Crystal  Symmetry  System  experimental value  Method  Remark  Result
TaGeSi  P3212  (0001) surface, 4.4 Å film  -  DFT (PBE)  -  density of states within about 0.2 eV of the Fermi energy 0.588 states/eV per atom
rhombohedral MnCoO3  R-3, No. 148  -  saturation moment per atom = 0.14 μB (ilmenite, approximate, per formula unit)  DFT (r2SCAN)  not the ground state  total magnetic moment per atom 1.20 Bohr magnetons per atom
rhombohedral Li2TaNbO6  R3, No. 146  neutral point defect V(Li) (site 1 of 2), 40-atom supercell, referenced to the pure elements  -  SevenNet-0 (machine-learned potential)  -  formation enthalpy 4.32 eV
monoclinic Al5InP3As3(010) surface  Cm, No. 8  12.0 Å slab  -  DFT (PBEsol)  -  theoretical direct gap Eg,dir 1.460 eV